First-principles data

BeO (P4_2/mnm, no. 136), point defect Rh(Be), 1 in 16
functional: WC
remark: doubtful: it includes the strain energy of another functional's geometry
substitutional energy: 8.91 eV

Co2AuSi4 (R-3m, no. 166), point defect Ga(Si) (10-fold site), 1 in 16
functional: PET-OMat-S (machine-learned potential)
substitutional energy: 0.64 eV